DFT results

Formula & Case & Method & Remark & Energy relative to the polar Pca21 film [meV per formula unit] \\
\hline
orthorhombic antipolar Hf$_{0.5}$Zr$_{0.5}$O$_2$ (space group No. 61, Pbca) containing barium on 6.25% of its cation sites and charge-balancing oxygen vacancies on 3.12% of its O sites & polar-phase (111) in-plane lattice, ε$_∥$ = 0%, this phase in its lowest-energy epitaxial orientation, single quasirandom Hf$_{15}$Zr$_{15}$Ba$_2$O$_{62}$ supercell & HSE06 on r2SCAN+rVV10 geometries & not checked against measurements & -21.1 \\
tetragonal (P42/nmc) ZrO2 with In on 6.25% of the cation sites and compensating vacancies on 1.56% of the O sites & clamped to the polar phase's (001) plane at -2% biaxial strain, in its own lowest orientation, one quasi-random Zr30In2O63 cell & DFT (PBEsol) & the same calculation in r2SCAN+rVV10 missed its lab check & 1.0 \\
ZrO$_2$ (monoclinic, P21/c) & pinned to the (101) surface mesh of the polar phase at -2% biaxial strain, own lowest-energy film orientation & r2SCAN meta-GGA & not checked against measurements; the monoclinic phase is strongly distorted & 13.2 \\
polar orthorhombic (Pca21) HfO2 with Y on 12.5% of the cation sites and compensating vacancies on 3.12% of the O sites & clamped to the polar phase's (111) plane at 0% biaxial strain, in its own lowest orientation, one quasi-random Hf28Y4O62 cell & HSE06 on r2SCAN+rVV10 geometries & not checked against measurements & 0.0 \\
Ba-doped polar orthorhombic Hf$_{0.5}$Zr$_{0.5}$O$_2$ (Pca2₁) with Ba on 3.12% of cation sites and charge-compensating vacancies on 1.56% of O sites & polar-phase (111) in-plane lattice, ε$_∥$ = +1%, this phase in its lowest-energy epitaxial orientation, single quasirandom Zr$_{16}$Hf$_{15}$BaO$_{63}$ supercell & DFT (PBEsol) & not checked against measurements & 0.0 \\
orthorhombic antipolar HfO$_2$ (space group No. 61, Pbca) containing lutetium on 6.25% of its cation sites and charge-balancing oxygen vacancies on 1.56% of its O sites & polar-phase (111) in-plane lattice, ε$_∥$ = 0%, this phase in its lowest-energy epitaxial orientation, single quasirandom Hf$_{30}$Lu$_2$O$_{63}$ supercell & DFT-LDA & not checked against measurements & -14.3 \\
monoclinic (P21/c) HfO2 with Y on 6.25% of the cation sites and compensating vacancies on 1.56% of the O sites & clamped to the polar phase's (001) plane at +1% biaxial strain, in its own lowest orientation, one quasi-random Hf30Y2O63 cell & DFT-LDA & not checked against measurements & -38.5 \\
tetragonal P42/nmc ZrO$_2$ with Ti substituting 12.5% of the cations & polar-phase (001) in-plane lattice, ε$_∥$ = +2%, this phase in its lowest-energy epitaxial orientation, single quasirandom Zr$_{28}$Ti$_4$O$_{64}$ supercell & DFT (PBEsol) & the same calculation in r2SCAN+rVV10 missed its lab check; the tetragonal cell is distorted, and is tetragonal only on average & -3.4 \\
P42/nmc-phase ZrO$_2$ with 3.12% O-site vacancies left uncompensated & epitaxially matched to polar-phase (001) at -2% in-plane biaxial strain, oriented to minimize its own energy, Zr$_{32}$O$_{62}$ cell & r2SCAN+rVV10 & this method missed its lab check & 5.8 \\
orthorhombic antipolar HfO$_2$ (space group No. 61, Pbca) containing gadolinium on 6.25% of its cation sites and charge-balancing oxygen vacancies on 1.56% of its O sites & polar-phase (001) in-plane lattice, ε$_∥$ = 0%, this phase in its lowest-energy epitaxial orientation, single quasirandom Hf$_{30}$Gd$_2$O$_{63}$ supercell & r2SCAN+rVV10 & not checked against measurements & -15.5 \\
orthorhombic antipolar Hf$_{0.5}$Zr$_{0.5}$O$_2$ (space group No. 61, Pbca) containing gallium on 12.5% of its cation sites and charge-balancing oxygen vacancies on 3.12% of its O sites & polar-phase (001) in-plane lattice, ε$_∥$ = 0%, this phase in its lowest-energy epitaxial orientation, single quasirandom Hf$_{14}$Zr$_{14}$Ga$_4$O$_{62}$ supercell & r2SCAN meta-GGA & not checked against measurements & 29.5 \\
orthorhombic antipolar HfO$_2$ (space group No. 61, Pbca) containing scandium on 12.5% of its cation sites and charge-balancing oxygen vacancies on 3.12% of its O sites & polar-phase (111) in-plane lattice, ε$_∥$ = -2%, this phase in its lowest-energy epitaxial orientation, single quasirandom Hf$_{28}$Sc$_4$O$_{62}$ supercell & HSE06 on r2SCAN+rVV10 geometries & not checked against measurements & -9.5 \\
orthorhombic antipolar Hf$_{0.5}$Zr$_{0.5}$O$_2$ (space group No. 61, Pbca) containing scandium on 12.5% of its cation sites and charge-balancing oxygen vacancies on 3.12% of its O sites & polar-phase (111) in-plane lattice, ε$_∥$ = 0%, this phase in its lowest-energy epitaxial orientation, single quasirandom Hf$_{14}$Zr$_{14}$Sc$_4$O$_{62}$ supercell & r2SCAN+rVV10 & not checked against measurements & -8.5 \\
polar orthorhombic (Pca21) ZrO2 with Lu on 6.25% of the cation sites and compensating vacancies on 1.56% of the O sites & clamped to the polar phase's (001) plane at +2% biaxial strain, in its own lowest orientation, one quasi-random Zr30Lu2O63 cell & DFT (PBEsol) & not checked against measurements & -13.0 \\
aluminum and tantalum co-doped tetragonal-phase HfO$_2$ (P42/nmc), at 6.25% and 6.25% of cation sites, respectively & polar-phase (001) in-plane lattice, ε$_∥$ = 0%, this phase in its lowest-energy epitaxial orientation, single quasirandom Hf$_{28}$Al$_2$Ta$_2$O$_{64}$ supercell & r2SCAN meta-GGA & the same calculation in r2SCAN+rVV10 missed its lab check; the tetragonal cell is distorted, and is tetragonal only on average & 25.0 \\
non-polar orthorhombic HfO$_2$ (space group Pbcn) doped with 6.25 cat.% Sc and charge-balanced by oxygen vacancies on 1.56% of oxygen sites & polar-phase (001) in-plane lattice, ε$_∥$ = -2%, this phase in its lowest-energy epitaxial orientation, single quasirandom Hf$_{30}$Sc$_2$O$_{63}$ supercell & DFT (PBEsol) & not checked against measurements & 46.8 \\
polar orthorhombic (Pca21) HfO$_2$ with Sn on 6.25% of the cation sites & polar-phase (001) in-plane lattice, ε$_∥$ = 0%, this phase in its lowest-energy epitaxial orientation, single quasirandom Hf$_{30}$Sn$_2$O$_{64}$ supercell & HSE06 on r2SCAN+rVV10 geometries & not checked against measurements & 0.0 \\
Ca-doped polar orthorhombic Hf$_{0.5}$Zr$_{0.5}$O$_2$ (Pca2₁) with Ca on 6.25% of cation sites and charge-compensating vacancies on 3.12% of O sites & polar-phase (001) in-plane lattice, ε$_∥$ = +2%, this phase in its lowest-energy epitaxial orientation, single quasirandom Hf$_{15}$Zr$_{15}$Ca$_2$O$_{62}$ supercell & HSE06 on r2SCAN+rVV10 geometries & not checked against measurements & -16.1 \\